Task: estimate the HSE06+rVV10 on r2SCAN+rVV10 geometries result for a single Al atom on free-standing graphene with a three-atom vacancy (remark: not checked against measurements; leaving the opening costs more).
Answer: permeation barrier across the sheet, referenced to the landing site 0.04 eV

Q: What does r2SCAN+rVV10 give for a lone Ag atom on free-standing defective graphene with a two-atom vacancy (remark: not checked against measurements; a trap on the path costs more to leave; leaving the opening costs more)?
A: The permeation barrier across the sheet, referenced to the landing site is 0.10 eV.

Task: estimate the rev-vdW-DF2 on r2SCAN+rVV10 geometries result for Au single atom + V_Se(top) + V_Se(bottom), nearest pair, in free-standing 1T-HfSe₂ monolayer (remark: not checked against measurements; the empty opening is metastable; leaving the opening costs more).
Answer: permeation barrier across the sheet, referenced to the landing site 0.89 eV

Q: What does rev-vdW-DF2 on r2SCAN+rVV10 geometries give for a single Ru atom on free-standing monolayer 1H-MoS₂ doped with O at both S sites of one column (remark: not checked against measurements; assumes that the spin changes freely)?
A: The permeation barrier across the sheet, referenced to the landing site is 2.40 eV.

Q: What does rev-vdW-DF2 on r2SCAN+rVV10 geometries give for lone Ir atom on a substrate-free h-BN monolayer with a four-atom hole left by taking out one B and its three nearest neighbours (remark: not checked against measurements; leaving the opening costs more)?
A: The permeation barrier across the sheet, referenced to the landing site is 0.02 eV.

Task: estimate the r2SCAN+rVV10 on rev-vdW-DF2 geometries result for Mn single atom + V_S(top) in free-standing 1H-NbS₂ monolayer (remark: not checked against measurements; assumes that the spin changes freely; noisy, as this method makes the sheet falsely magnetic).
Answer: E_a for penetration of the sheet from above, from the landing site 2.48 eV and permeation barrier through the sheet from the lower side, relative to the adsorption site where the atom lands 2.67 eV

Q: What does rev-vdW-DF2 on r2SCAN+rVV10 geometries give for one Au atom on free-standing graphene with a 21.8° tilt boundary of pentagons and heptagons (remark: not checked against measurements)?
A: The permeation barrier across the sheet, referenced to the landing site is 6.78 eV.

Task: estimate the HSE06+rVV10 on r2SCAN+rVV10 geometries result for one K atom on free-standing monolayer 1T-PtSe2 with one Se vacancy in the upper face (remark: not checked against measurements; may not be converged).
Answer: E_a for penetration of the sheet from above, from the landing site 4.52 eV and permeation barrier through the sheet from the lower side, relative to the adsorption site where the atom lands 4.22 eV

Q: What does rev-vdW-DF2 on r2SCAN+rVV10 geometries give for a lone Cs atom on free-standing defective graphene with a two-atom vacancy (remark: not checked against measurements)?
A: The permeation barrier across the sheet, referenced to the landing site is 7.94 eV.

Task: estimate the HSE06+rVV10 on r2SCAN+rVV10 geometries result for Zr adatom on a free-standing 1H-MoSe₂ monolayer with a V_Se2 column vacancy (top and bottom Se of the same column missing) (remark: not checked against measurements; leaving the opening costs more).
Answer: permeation barrier across the sheet, referenced to the landing site 2.05 eV

Task: estimate the rev-vdW-DF2 on r2SCAN+rVV10 geometries result for lone sodium atom on a free-standing one-layer h-BN membrane with a 21.8° pentagon/heptagon tilt grain boundary of the B-B bonded type (remark: not checked against measurements).
Answer: E_a for penetration of the sheet from above, from the landing site 6.00 eV and permeation barrier through the sheet from the lower side, relative to the adsorption site where the atom lands 5.83 eV

Task: estimate the r2SCAN+rVV10 result for a single O atom interacting with a free-standing graphene sheet with one C vacancy (remark: r2SCAN+rVV10 missed the one such barrier measured; the top is no saddle, but the path's highest minimum; only between two bound sites, not for getting free; leaving the opening costs more).
Answer: activation energy for crossing the sheet from the site where it lands 0.00 eV